Compound  Symmetry  Method  Volume [Å³ per atom]
Ag₂AsCsO₄  No. 121  r2SCAN  17
Pt₄ScSn₃Sr₂  No. 115  r2SCAN  23
B₂CCo₂Gd  No. 139  r2SCAN  11
LaPd₂Zn₄  No. 136  r2SCAN  17
LaPtCuIn5  Imm2  r2SCAN  23
InMo₂Ti₃  No. 123  r2SCAN  17
Br₆GaKTh  No. 163  r2SCAN+rVV10  38
InPSr  No. 156  r2SCAN+rVV10  28
AmBa₄Ir₃O₁₂  No. 12  r2SCAN  15
Ba₂Cu₃FO₆Y  No. 47  r2SCAN  14
IrNb₅  No. 65  r2SCAN  17
AgCl₈CsV₂  No. 147  r2SCAN+U+rVV10  28